## rhombohedral K2RuCl3Br3 (R3m, No. 160)
LDA results
magnetic moment: 0.22 μ_B/atom

## orthorhombic NbIr (Pmma, No. 51)
TPSS results
remark: doubtful: it includes the strain energy of another functional's geometry
E_f: -0.47 eV per atom

## HfSSe, freestanding sheet
HSE06@PBE results
E_vac − E_VBM: 6.17 eV

## rhombohedral ordered CdS0.8Se0.2 (R3m, No. 160), -0.8% biaxial strain in the (10-10) plane
PBE+D3 results
calculated lowest direct bandgap: 0.756 eV